Calculated properties

crystal  symmetry  case  theory  remark  result
Mo  Im-3m, no. 229  In substituting for Mo at the unstable stacking fault for 1/2[1-11] slip on (110)  RPBE on r2SCAN geometries  not checked against measurements  segregation energy (on the site nearest the fault plane, negative if bound) -0.637 eV
InGaZnO₄  P2/m, no. 10  vacant gallium site, Ga and Zn ordered in rows, charge -2, spin 1/2, about Cs symmetry, nucleus: In with 6 O at 2.10 to 2.25 Å, 3.49 Å from the atom with the most spin  HSE06 hybrid DFT  this charge is never the stable one; a lower, rearranged state exists; the state is in doubt; the isotropic part lacks core polarization  principal ¹¹⁵In hyperfine value (smallest in size) -3.86 MHz; principal ¹¹⁵In hyperfine value (middle in size) -4.47 MHz; principal ¹¹⁵In hyperfine value (largest in size) -4.77 MHz
α-cristobalite SiO₂(101) at a surface fluorine density of 4.9 nm⁻²  -  ligand transfer F* + In(CH3)3 → CH3* + InF(CH3)2, which hands CH3 to a top Si atom (originally bonded to 3 O and 1 F), surface unit cell of 1.63 nm²  rev-vdW-DF2//r2SCAN+rVV10  r2SCAN+rVV10 missed its lab check on barriers  activation barrier (from the adsorbed state) 0.85 eV; transition-state energy (relative to the separated reactants) 0.49 eV; reverse barrier (from the adsorbed products) 1.14 eV; overall barrier (largest rise from any state to a later one, desorption included) 0.85 eV
Ru(0001) surface with a 1/4 ML p(2×2) oxygen adlayer in hcp hollow sites  -  surface O atom (bonded to 3 Ru, and to Hf of the adsorbate; 0.1 Å above the adsorbate-free surface's top heavy atom) beside intact adsorbed Hf(NMe2)4, adsorbate coverage of 0.99 per nm²  r2SCAN+rVV10  -  shortest bond length O-Ru 2.08 Å; longest bond length O-Ru 2.09 Å; bond length O-Hf (to the adsorbate) 2.18 Å